Simulation summary

* α-quartz SiO2(10-10) with 7.6 vicinal silanols per nm²: HSE06 ΔSCF on r²SCAN+rVV10 geometries (remark: its lab check passed, but had no case like this) E_B(Si 2p3/2) (interior site ~5 Å deep, E_vac = 0, calibrated to one experimental line) 108.83 eV, E_B(O 1s) (interior site ~5 Å deep, E_vac = 0, calibrated to one experimental line) 538.09 eV
* silicon (100) surface in the 2×1 reconstruction with one chlorine atom bonded to each dimer atom, surface Si atom (bonded to Cl and 2 Si, and to F of the adsorbate; 2.0 Å below the adsorbate-free surface's top heavy atom; one of 2 alike) beside reacted XeF2 (split into Xe (with no bond to the surface) and 2 × F (on Si)), adsorbate coverage of 0.85 per nm²: HSE06 ΔSCF on r²SCAN+rVV10 geometries (remark: its lab check passed, but had no case like this; other products may be lower) E_B(Si 2p3/2) (adsorbate-free surface E_vac = 0, calibrated to one experimental line) 107.09 eV, ΔE_B(Si 2p3/2) relative to the substrate line 2.02 eV
* hydroxylated cubic bixbyite Y2O3(111) (3.1 bridging OH/nm²), Si atom (in C3H9Si; bonded to 3 C, and to O of the surface) of the adsorbed product of the step O-H* + SiMe3(NMe2) → O-SiMe3* + HNMe2, adsorbate coverage of 0.52 per nm²: HSE06 ΔSCF on r²SCAN+rVV10 geometries (remark: its lab check passed, but had no case like this; the product may have lower forms) E_B(Si 2p3/2) (adsorbate-free surface E_vac = 0, calibrated to one experimental line) 104.93 eV
* bare (0001)-oriented β-Si3N4 surface, surface Si atom (bonded to 3 N, and to O of the adsorbate; 0.3 Å below the adsorbate-free surface's top heavy atom) beside intact adsorbed acetylacetone (enol), adsorbate coverage of 0.67 per nm²: HSE06 ΔSCF on r²SCAN+rVV10 geometries (remark: its lab check passed, but had no case like this; the surface is metastable, as it has a lower form; at best metastable, as a reacted form is lower) E_B(Si 2p3/2) (adsorbate-free surface E_vac = 0, calibrated to one experimental line) 107.99 eV, ΔE_B(Si 2p3/2) relative to the substrate line 1.17 eV
* clean (010)-oriented NiSi surface (Pnma convention, b shorter than a and c), surface Si atom (bonded to 4 Ni and Si, and to Ga of the adsorbate; 0.2 Å above the adsorbate-free surface's top heavy atom; one of 2 alike) beside reacted GaCl3 (split into Cl2Ga (on Ni and Si) and Cl (on Si)), adsorbate coverage of 0.89 per nm²: r²SCAN ΔSCF on r²SCAN+rVV10 geometries (remark: its lab check passed, but had no case like this; the thin slab distorts; the surface is metastable, as it has a lower form; other products may be lower) binding energy E_b of the silicon 2p3/2 level with respect to the Fermi energy after calibration to one experimental line 98.88 eV, ΔE_B(Si 2p3/2) relative to the substrate line -0.69 eV, initial-state component of the Si 2p3/2 binding energy shift with respect to the substrate line -0.58 eV, core-hole screening contribution to the Si 2p3/2 BE shift relative to the substrate signal -0.11 eV
* pristine CoSi2(111) terminated by a complete Si–Co–Si triple layer, surface Si atom (bonded to 2 Co and Si, and to O of the adsorbate; 0.1 Å above the adsorbate-free surface's top heavy atom) beside adsorbed atomic O, adsorbate coverage of 0.91 per nm²: RPBE ΔSCF on r²SCAN+rVV10 geometries (remark: its lab check passed, but had no case like this; a bond of the surface opens) binding energy E_b of the silicon 2p3/2 level with respect to the Fermi energy after calibration to one experimental line 99.37 eV, ΔE_B(Si 2p3/2) relative to the substrate line -0.13 eV
* fluorinated monoclinic HfO2(001), with 7.6 bridging F per nm², Si atom (in C3H9Si; bonded to 3 C, and to O of the surface) of reacted SiMe3Cl (split into C3H9Si (on O) and Cl (on Hf)), coverage 0.95 per nm²: HSE06 ΔSCF on r²SCAN+rVV10 geometries (remark: its lab check passed, but had no case like this; one of several forms of this termination; the surface is metastable, as it has a lower form; other products may be lower) E_B(Si 2p3/2) (adsorbate-free surface E_vac = 0, calibrated to one experimental line) 106.46 eV
* amorphous Al2O3 with 7.2 OH per nm², Si atom (in C2H6ClSi; bonded to 2 C and Cl, and to O of the surface) of reacted SiMe2Cl2 (split into C2H6ClSi (on O) and Cl (with no bond to the surface)), coverage 0.90 per nm²: HSE06 ΔSCF on r²SCAN+rVV10 geometries (remark: its lab check passed, but had no case like this; one small patch, and a learned potential made the glass; the surface is metastable, as it has a lower form; other products may be lower) E_B(Si 2p3/2) (adsorbate-free surface E_vac = 0, calibrated to one experimental line) 107.26 eV